Simulation summary

At the PET-OMat-S (machine-learned potential) level, V₅W₃Pd₄ (No. 44) shows a volume of 14.8 Å³ per atom.

According to PBEsol+DMFT, CoB₂SnO₆ (No. 148) has a largest lasting moment of a d shell in the paramagnet of 2.882 μB and a largest instantaneous moment of a d shell of 2.903 μB.

At the r²SCAN level, Ir₃Ge (No. 221) shows a bulk modulus of 300 GPa.

At the r²SCAN+rVV10 level, WRh3 (P63/mmc) shows a formation energy of -0.27 eV per atom.

According to MACE-MPA-0 (machine-learned potential), Ti₃Mo₂Al (No. 123) (remark: without LO-TO splitting) has a highest zone-center phonon of 280 cm⁻¹.

According to WC, WPd₂Au (No. 166) has a density of states within about 0.2 eV of the Fermi level of 0.821 states/eV per atom and a mean Fermi velocity of 4.657 10⁵ m/s.

According to HSE, CsHBr₂ (No. 140) (remark: doubtful) has a hole mass (harmonic mean over directions) of 1.393 m_e.

At the r²SCAN level, Te (No. 221) (at 1.5 GPa) shows a bulk modulus of 62 GPa. Measurements on Te (P3121) at ambient pressure find a bulk modulus of 23 GPa (298 K).